Calculated properties

r2SCAN meta-GGA run on (101)-oriented Sc₆As₂S surface (No. 12) finished: work function = 2.97 eV